First-principles data

[hybrid DFT (HSE06)] Pt₃Rh [Pm3̄m], at 6 GPa: theoretical E_gap = 0.00 eV